Calculated properties

Task: estimate the HSE result for a (11-20)-oriented ScGaO3 surface (R3c, #161) (film thickness 10.3 Å).
Answer: conduction band minimum below the vacuum level 3.13 eV

Task: estimate the LDA result for TiGe2O6 (C2).
Answer: formation enthalpy -2.33 eV atom⁻¹

Task: estimate the HSE result for layered LiNbO2 (biaxially strained by +1% in the (0001) plane).
Answer: calculated maximum bandgap in the neighbourhood of the Fermi energy 2.289 eV and calculated electronic gap between occupied and empty levels 2.289 eV

Task: estimate the r²SCAN result for a sulfur-on-chlorine substitution (site 2 of 4) in KFeCl4 (P21/c, #14) (on 1 of 16 sublattice sites).
Answer: ΔE_sub 2.54 eV

Q: What does LDA give for the (110) surface of In2PAs (I-42d) (8.4 Å film)?
A: The calculated Eg is 1.13 eV.

Q: What does MACE-MPA-0 (machine-learned potential) give for Ta3NbV2AsP5 (Cm, #8)?
A: The Hill-averaged shear modulus GH is 119.1 GPa, the Young's modulus (Voigt–Reuss–Hill average) is 297.2 GPa, the frequency of the highest optical mode at Γ in the computed cell is 362.6 cm^-1 and the Ta3Nb3AsP5–Ta3V3AsP5 mixing energy (Cm endmembers as reference) is 7.982 meV atom⁻¹.

Q: What does PBEsol+D3(BJ) give for a sheet of Janus SnSSe (P3m1) (1 layer) (remark: doubtful)?
A: The conduction band minimum below the vacuum level is 4.98 eV.

Q: What does PBE0@PBE give for a (1 1 0)-oriented MgCdTe2 surface (I-42d, #122) (film thickness 6.9 Å)?
A: The conduction band minimum below the vacuum level is 3.02 eV.

Q: What does GGA-PBEsol give for TaW3 (Cmmm, #65)?
A: The mean atomic volume is 16.1 Å3/atom.

Task: estimate the r²SCAN result for a (0 0 1)-oriented RuNiGe2 surface (P21/m, #11) (film thickness 6.3 Å).
Answer: work function φ 4.72 eV

Q: What does GGA-PBEsol give for Ti4MoN5 (C2/m, #12)?
A: The min. optical phonon freq. at Γ (imag. as negative) is 118.4 cm^-1.

Task: estimate the GGA-PBEsol result for a (11-20)-oriented GeSi2C2Sn surface (P3m1, #156) (film thickness 7.0 Å).
Answer: IP 4.43 eV

Task: estimate the GGA-PBEsol result for the (110) surface of Heusler LiPd2Ga (Fm-3m) (8.4 Å film).
Answer: E_surf 1.27 J/m2

Task: estimate the LDA result for the (10-10) surface of Ta2NbN3 (P-62c) (13.6 Å film).
Answer: density of electronic states g(E) within roughly 0.2 eV on either side of the Fermi level 0.391 states/eV per atom

Q: What does MACE-MPA-0 (machine-learned potential) give for Zn2HfGeO6 (R3, #146)?
A: The mean atomic volume is 10.9 Å3/atom.

Task: estimate the r²SCANh result for bismuth at a substitutional site in S (P3121, #152) (on 1 of 27 sublattice sites).
Answer: calculated electronic gap between occupied and empty levels 1.821 eV, net spin magnetization integrated over the cell 1 Bohr magnetons and largest on-site spin moment 0.401 Bohr magnetons

Q: What does r²SCAN give for a (1 0 0)-oriented CsCuCl2Br surface (Cmcm, #63) (film thickness 14.5 Å)?
A: The work function φ is 5.57 eV.

Q: What does vdW-DF-cx give for a (0 1 0)-oriented MgZnO2 surface (C2/m, #12) (film thickness 4.5 Å)?
A: The IP is 4.04 eV.

Q: What does GGA-PBEsol give for the (110) surface of Hf2MnCo (P4/mmm) (6.6 Å film) (remark: doubtful)?
A: The E_surf is 2.53 J/m2.

Q: What does PBE0 give for a (11-20)-oriented YScInN3 surface (P3m1, #156) (film thickness 10.0 Å)?
A: The conduction band minimum below the vacuum level is 1.90 eV.

Q: What does GGA-PBEsol give for a (0 1 0)-oriented Fe3CoPdNi surface (Amm2, #38) (film thickness 7.4 Å) (remark: doubtful: it includes the strain energy of another functional's geometry)?
A: The E_surf is 2.46 J/m2.

Task: estimate the HSE06@PBE result for the (010) surface of orthorhombic MgSiN2 (Pna21) (16.2 Å film).
Answer: IP 6.38 eV

Q: What does GGA-PBE give for a (11-20)-oriented InGaAlAs3 surface (P3m1, #156) (film thickness 8.3 Å)?
A: The IP is 5.09 eV.

Q: What does r²SCAN give for a free-standing 2D crystal of Sn3S2Se4 (R3, #146) (1-layer) (remark: doubtful)?
A: The IP is 6.52 eV.

Q: What does PET-OMat-S (machine-learned potential) give for the (010) surface of PtNiSi2 (Pmc21) (17.3 Å film)?
A: The E_surf is 1.83 J/m2.

Q: What does GGA-PBEsol give for Sn3Ge3Se3Te2S (Amm2, #38)?
A: The mean atomic volume is 25.4 Å3/atom.

Task: estimate the r²SCAN result for the (110) surface of zinc-blende SiGe (F-43m) (11.8 Å film, hydrogen-capped).
Answer: calculated minimum direct band gap 1.208 eV

Q: What does SevenNet-l3i5 (machine-learned potential) give for AlIn2GaO6 (R3, #146)?
A: The elastic constant C44 is 68.18 GPa, the frequency of the highest optical mode at Γ in the computed cell is 635.4 cm^-1, the In3GaO6–Al3GaO6 mixing energy (R3 endmembers as reference) is 30.21 meV atom⁻¹, the Poisson's ratio (Voigt–Reuss–Hill average) is 0.293, the polycrystalline longitudinal sound velocity is 6.464 km/s and the polycrystalline transverse sound velocity is 3.497 km/s.

Task: estimate the MACE-MPA-0 (machine-learned potential) result for a (11-20)-oriented Al2NP surface (P3m1, #156) (film thickness 8.7 Å).
Answer: E_surf 0.59 J/m2

Q: What does PET-OMat-S (machine-learned potential) give for a (0001)-oriented delta-Ni2Al3 surface (film thickness 9.8 Å)?
A: The E_surf is 1.66 J/m2.

Task: estimate the vdW-DF-C09 result for N substituting for O (next to 1 Hf and 1 Ti) in HfGeTi2O8 (P3) (12.5% N) (remark: doubtful: the run may have ended in a false, metastable or unconverged electronic or spin state).
Answer: calculated electronic gap between occupied and empty levels 0.000 eV

Q: What does HSE06@PBE give for a (1 0 0)-oriented Ge4Si surface (C2/m, #12) (11.6 Å slab, dangling bonds saturated with H)?
A: The conduction band minimum below the vacuum level is 3.50 eV.